Simulation summary

At the DFT-HSE06 level, a carbon interstitial defect (C_i) in gallium monoarsenide (charge 0, spin 1, about Cs symmetry, nucleus: As with 4 Ga at 2.43 to 2.45 Å, 3.48 Å from the atom with the most spin, mean of 4 alike) (remark: the isotropic part lacks core polarization; in a test radical the isotropic part was over 25% off the all-electron value) shows a smallest-magnitude principal value of the ⁷⁵As hyperfine tensor of 26.6 MHz, an intermediate-magnitude principal value of the ⁷⁵As hyperfine tensor of 27.3 MHz and an arsenic-75 hyperfine tensor eigenvalue with the largest absolute value of 42.3 MHz.